Calculated properties

At the r²SCAN level, Mo on Hf's site in monoclinic HfO2 [P21/c] (in its lowest form at each charge) (remark: not checked against measurements) shows a relaxation volume for q = +1, E$_F$ at the VBM of -4.6 Å3 and a ΔV$_{rel}$ (q = +1, E$_F$ = E$_C$) of -3.7 Å3.
According to r²SCAN, Al on Sc's site in Al3Sc [Pm-3m] has a relaxation volume V$_{rel}$ calculated with a supercell of 216 lattice sites of -0.8 Å3, a nearest defect atom–Al distance of 2.84 Å and a Bader charge of the Al defect atom of 0.20 e.
At the r²SCAN level, a F–vacancy defect pair (FO–VTi) in anatase titania (global-minimum configuration found for each charge state) (remark: not checked against measurements) shows a relaxation volume for q = -3, E$_F$ at the VBM of 1.3 Å3, a ΔV$_{rel}$ (q = -3, E$_F$ = E$_C$) of 3.0 Å3, a ∂E^f/∂ε$_{biax}$, (001) plane, tensile ε > 0, q = -3, E$_F$ = VBM of -284 meV/%, a dE_f/dε for uniaxial stress ∥ [100] (ε > 0 in tension, q = -3, E$_F$ = E$_{VBM}$, min. over orientations) of -119 meV/% and a max. dE_f/dε over orientations (uniaxial stress ∥ [100], tensile ε > 0, q = -3, E$_F$ = E$_{VBM}$) of -111 meV/%.
At the DD-r²SCAN level, a Zn substitutional on Si (ZnSi) in zinc-blende Si$_{0.5}$Ge$_{0.5}$ [F$\bar{4}$3m] (ordered alloy, ground-state structure in each charge state) (remark: not checked against measurements) shows a relaxation volume for q = -2, E$_F$ at the VBM of 3.0 Å3, a ΔV$_{rel}$ (q = -2, E$_F$ = E$_C$) of 8.3 Å3, a ∂E^f/∂ε$_{biax}$, (001) plane, tensile ε > 0, q = -2, E$_F$ = VBM of -21 meV/% and a strain sensitivity of the charged-state formation energy at the VBM, q = -2, uniaxial tensile stress along [110], signed per unit tensile strain of -10 meV/%.
According to HSE, Al on Si's site next to C on Si's site in diamond cubic Si [Fd-3m] (in its lowest form at each charge) has a relaxation volume for q = -1, E$_F$ at the VBM of -20.7 Å3, a ΔV$_{rel}$ (q = -1, E$_F$ = E$_C$) of -17.8 Å3, a ∂E^f/∂ε$_{biax}$, (001) plane, tensile ε > 0, q = -1, E$_F$ = VBM of 159 meV/%, a dE_f/dε for uniaxial stress ∥ [110] (ε > 0 in tension, q = -1, E$_F$ = E$_{VBM}$, min. over orientations) of 70 meV/% and a max. dE_f/dε over orientations (uniaxial stress ∥ [110], tensile ε > 0, q = -1, E$_F$ = E$_{VBM}$) of 78 meV/%.
According to r²SCAN, a chlorine atom occupying an aluminum lattice site in YAl3 [P6_3/mmc] has a relaxation volume V$_{rel}$ calculated with a supercell of 288 lattice sites of 6.6 Å3, a nearest defect atom–Y distance of 2.71 Å and an off-center displacement of the Cl defect atom of 0.64 Å.
According to r²SCAN, a Na substitutional on In (NaIn) in zinc-blende indium(III) phosphide (global-minimum configuration found for each charge state) has a relaxation volume for q = -2, E$_F$ at the VBM of 6.6 Å3, a ΔV$_{rel}$ (q = -2, E$_F$ = E$_C$) of -20.7 Å3, a ∂E^f/∂ε$_{biax}$, (001) plane, tensile ε > 0, q = -2, E$_F$ = VBM of -26 meV/% and a strain sensitivity of the charged-state formation energy at the VBM, q = -2, uniaxial tensile stress along [110], signed per unit tensile strain of -13 meV/%.
According to GGA-PBEsol, a Co substitutional on Ru (CoRu) in B2 ruthenium monoaluminide (remark: not checked against measurements) has a relaxation volume of -3.2 Å3, a site-projected magnetic moment at the solute, μ$_{solute}$ of 0.0 μB, a difference in total spin moment between the defective and perfect supercells, M(defect) − M(perfect) of 0.0 μB, a slope of the defect formation energy versus biaxial strain in the (001) plane (tensile positive) of 46 meV/% and a ∂E$_{form}$/∂ε for [100] uniaxial loading with free lateral relaxation, tensile strain positive of 16 meV/%.